Simulation summary

At the r2SCAN level, Na2Nd3Te2Se3 in R3m shows a shear modulus of 24 GPa and a modulus of elasticity of 59 GPa.